Calculations on Fe<sub>2</sub>RhCo (Fm-3m) with DFT (PBEsol) yield a magnetic moment per atom of 2.15 Bohr magnetons per atom.

Calculations on the (100) surface of KAgSb<sub>2</sub>S<sub>4</sub> (C2) (13.6 Å thick) with DFT (PBEsol) yield a CBM depth below vacuum of 3.51 eV.